First-principles data

- Te₂As₂Se, Sc dopant on a Te site in a sheet, on 1 of 24 sublattice sites: r2SCAN+D3(BJ) net spin moment of the cell 1 μB, largest spin moment on one atom 0.224 μB
- wolframite-type VFeO₄, neutral O interstitial, 24-atom supercell: PBEsol (remark: not the ground state; doubtful: the moment doesn't fit the electron count, so bands are partly filled on this k-mesh) net spin moment of the cell 19.82 μB, largest spin moment on one atom 3.613 μB
- scheelite-type MoSrO₄, H dopant on an O site, with 6.25% hydrogen: LDA net spin moment of the cell 1 μB
- monoclinic SnZnSi₂O₇ in C2/c, monoclinic, Ga dopant on a Zn site, on 1 of 4 sublattice sites: r2SCAN+rVV10 net spin moment of the cell 1 μB, largest spin moment on one atom 0.217 μB
- monoclinic Cu₂MgP₂O₈ in C2, monoclinic, neutral vacancy on the O sublattice (site 2 of 4), 52-atom supercell: PBEsol (remark: doubtful: two programs disagree under PBEsol) net spin moment of the cell 6 μB
- orthorhombic HgNdCsSe₃ in Cmcm, orthorhombic, K dopant on a Cs site, on 1 of 6 sublattice sites: HSE03 net spin moment of the cell 18 μB, largest spin moment on one atom 3.032 μB
- orthorhombic LiH₂AsOF₆ in Imma, orthorhombic, neutral vacancy on the H sublattice, 44-atom supercell: r2SCAN net spin moment of the cell 1 μB
- tetragonal FeGe₂ in P4₂/mnm, tetragonal, neutral interstitial C atom, 24-atom supercell: LDA (remark: doubtful: the moment doesn't fit the electron count, so bands are partly filled on this k-mesh) net spin moment of the cell 0.694 μB, largest spin moment on one atom 0.221 μB
- orthorhombic AlMnYS₄ in Imma, orthorhombic, Ga dopant on an Al site, on 1 of 4 sublattice sites: EV93 (remark: not the ground state) net spin moment of the cell 19.96 μB, largest spin moment on one atom 4.366 μB
- Rb2MnSe2 in Ibam, neutral Rb vacancy, 30-atom cell: SOGGA (remark: not the ground state) net spin moment of the cell 29 μB, largest spin moment on one atom 4.205 μB
- AgNCO in P21/m, Ru substituting for Ag, 1 in 8: r2SCAN net spin moment of the cell 3 μB, largest spin moment on one atom 2.121 μB
- melilite CoSr₂Ge₂O₇, neutral vacancy on the O sublattice (next to 2 Ge), 48-atom supercell: PBEsol net spin moment of the cell 12 μB, largest spin moment on one atom 2.408 μB